DFT results

amorphous oxide with a metal composition of In:Ga:Zn = 1:1:4, O atom (bonded to 2 In, 1 Ga and 1 Zn; to 1 In, 2 Ga and 1 Zn without the defect; 1.42 Å from the defect) at an O vacancy (charge +2; the missing O was bonded to 2 In, 1 Ga and 1 Zn; nearest metals In at 1.9 Å, Zn at 2.0 Å, Ga at 2.4 Å, In at 2.6 Å and Zn at 3.2 Å) by HSE06 on r2SCAN geometries (remark: such values missed their lab check; a learned potential made the glass; the sign means little, as η is near 1) → C_Q(¹⁷O) -2.30 MHz
Ta(HN(CH3)2)(N(CH3)2)3N adsorbed on N-terminated ε-TaN(10-11) by rev-vdW-DF2 → Bader charge on the adsorbate (net) -0.84 e, Δφ on adsorption at 1.96 nm² per adsorbate -0.75 eV, maximum harmonic vibrational wavenumber of the adsorbate 3158 1/cm